First-principles data

Task: estimate the DFT (PBEsol) result for Mg2CdZn3O6 [Pmmm].
Answer: heat of formation -1.77 eV per atom

Task: estimate the PET-OMAD-S (machine-learned potential) result for monoclinic Cd₂HgZn₂Se₄S [Cm].
Answer: heat of formation -0.54 eV per atom